{"formula": "impurity atom of carbon in the Al₆Ga₃₀N₃₆ lattice", "xc": "HSE06 configuration-coordinate curves (equal parabolas), with PBE+U band edges corrected to HSE06", "hole capture barrier height [eV]": 0.238}
{"formula": "impurity atom of carbon in the Al₈Ga₂₈N₃₆ lattice", "xc": "HSE06 configuration-coordinate curves (equal parabolas), with PBE+U band edges corrected to HSE06", "hole capture barrier height [eV]": 0.259}
{"formula": "impurity atom of antimony in the GaN lattice", "xc": "HSE06 configuration-coordinate curves (equal parabolas), with PBE+U band edges corrected to HSE06", "hole capture barrier height [eV]": 0.597}
{"formula": "impurity atom of mercury in the Al₁₁Ga₂₂In₃N₃₆ lattice", "xc": "VASP (PBE+U)", "hole capture barrier height [eV]": 0.256, "radiative capture coefficient for electrons [10⁻¹³ cm³/s]": 0.253}
{"formula": "impurity atom of arsenic in the Al₁₀Ga₂₆N₃₆ lattice", "xc": "HSE06 configuration-coordinate curves (equal parabolas), with PBE+U band edges corrected to HSE06", "hole capture barrier height [eV]": 0.118}
{"formula": "impurity atom of magnesium in the Al₁₆Ga₂₀N₃₆ lattice", "xc": "HSE06 configuration-coordinate curves (equal parabolas), with PBE+U band edges corrected to HSE06", "hole capture barrier height [eV]": 0.00759}
{"formula": "impurity atom of barium in the Al₁₂Ga₂₄N₃₆ lattice", "xc": "HSE06 configuration-coordinate curves (equal parabolas), with PBE+U band edges corrected to HSE06", "hole capture barrier height [eV]": 0.463}
{"formula": "impurity atom of mercury in the Al₁₇Ga₁₃In₆N₃₆ lattice", "xc": "VASP (HSE06 on PBE+U geometries)", "hole capture barrier height [eV]": 0.413, "peak temperature in deep level transient spectroscopy [K]": 545, "E_PL [eV]": 2.08}
{"formula": "impurity atom of mercury in the Al₆Ga₂₈In₂N₃₆ lattice", "xc": "VASP (HSE06 on PBE+U geometries)", "hole capture barrier height [eV]": 0.490, "radiative capture coefficient for electrons [10⁻¹³ cm³/s]": 0.281}
{"formula": "As in Ga34In2N36", "xc": "HSE06 configuration-coordinate curves (equal parabolas), with PBE+U band edges corrected to HSE06", "hole capture barrier height [eV]": 0.0453}
{"formula": "impurity atom of cadmium in the Al₁₃Ga₁₉In₄N₃₆ lattice", "xc": "VASP (PBE+U)", "hole capture barrier height [eV]": 0.115, "E_PL [eV]": 2.42}
{"formula": "Hg–O center in GaN", "xc": "VASP (PBE+U)", "hole capture barrier height [eV]": 0.0257, "E_PL [eV]": 2.59, "radiative capture coefficient for electrons [10⁻¹³ cm³/s]": 3.50}
{"formula": "impurity atom of arsenic in the Ga₃₂In₄N₃₆ lattice", "xc": "HSE06 configuration-coordinate curves (equal parabolas), with PBE+U band edges corrected to HSE06", "hole capture barrier height [eV]": 0.0253}
{"formula": "Hg–S center in Ga₃₂In₄N₃₆", "xc": "VASP (PBE+U)", "hole capture barrier height [eV]": 0.0151, "E_PL [eV]": 1.94, "radiative capture coefficient for electrons [10⁻¹³ cm³/s]": 1.93}
{"formula": "impurity atom of mercury in the Ga₃₃In₃N₃₆ lattice", "xc": "VASP (PBE+U)", "hole capture barrier height [eV]": 0.316, "radiative capture coefficient for electrons [10⁻¹³ cm³/s]": 0.291}